Simulation summary

Task: estimate the DFT (LDA) result for a (11-20) slab of rhombohedral CaHgBr2 (space group R-3m, rhombohedral) (18.7 Å film) (remark: doubtful: the cells may differ in a second way, such as a distortion that only some of them made, so their differences needn't come from the stated change).
Answer: ionization potential 4.7 eV

Q: What does DFT (PBEsol) give for a neutral copper vacancy (site 1 of 3) in monoclinic Cu2InAlO4 (space group C2/m, monoclinic) (32-atom cell, from the pure elements)?
A: The formation energy is 1.1 eV.

Task: estimate the DFT (PBEsol) result for the (100) surface of MnFeAl (space group P4/nmm) (4.2 Å film).
Answer: surface energy 2.7 J/m2

Task: estimate the r²SCAN+D3(BJ)+SOC result for a (0001) slab of hexagonal Pt3Sn (space group P63/mmc, hexagonal) (4.6 Å film).
Answer: work function 5.1 eV

Task: estimate the DFT (PBEsol) result for a lithium substitutional on silver in monoclinic La6AuAg (space group C2/m, monoclinic) (1 in 4).
Answer: substitution energy 0.5 eV

Task: estimate the DFT (PBEsol) result for a neutral tellurium vacancy (next to 1 Pt and 2 Sn) in monoclinic Sn3PtS6Te2 (space group Cm, monoclinic) (24-atom cell, from the pure elements).
Answer: formation energy 1.0 eV

Task: estimate the AM05 result for tetragonal Rh2Ag3AuZn6 (space group I4mm, tetragonal) (remark: doubtful: it includes the strain energy of another functional's geometry).
Answer: energy of mixing from RhAu2Zn3 and RhAg2Zn3 in the P4/mmm structure -6.744 meV/atom

Q: What does DFT (PBEsol) give for trigonal InAlBP3 (space group P3m1, trigonal)?
A: The theoretical gap between filled and empty levels is 0.139 eV.